Computed values

crystal	space group	functional	remark	result	experiment
SnGe$_{4}$O$_{10}$	P-1	HSE06	-	net moment 0.00 μB per atom	-
Zr$_{5}$Pb$_{2}$C$_{3}$(01-15)	R-3m	r2SCAN	-	surface energy 1.73 J/m²	-
Ba$_{12}$CaAu$_{7}$	R-3	r2SCAN	-	energy of formation -0.57 eV per atom	-
MgAg	Pm-3m	LDA	-	bulk modulus 83 GPa	bulk modulus = 67.6 GPa (beta', single crystal, 150 K, from single-crystal elastic constants)
Na3ZrTaSi3O12	Cc	r2SCAN	-	depth of the self-trapped hole's level 2.49 eV; hole self-trapping energy 0.943 eV	-
La$_{2}$SiAs(0 1 0)	Cmcm	RPBE	-	adsorption energy of H by RPBE -0.41 eV	-
Sc7CrV8O32	C2	HSE06	-	theoretical band gap 3.51 eV	-
Hf$_{3}$ZnO	Cmcm	r2SCAN+rVV10	-	volume 16.0 Å³ per atom	-
In$_{16}$BiAs$_{15}$	I-43m	HSEsol	without spin-orbit coupling	theoretical band gap 0.25 eV	-
Bi$_{12}$In$_{3}$WO$_{28}$	P1	r2SCAN	-	energy of formation -1.40 eV per atom	-
Y2Pt9Ge3	C2/c	r2SCAN	-	volume 16.8 Å³ per atom	-
LiZn$_{2}$GaSe$_{4}$	I-42m	r2SCAN	-	bulk modulus 52 GPa	-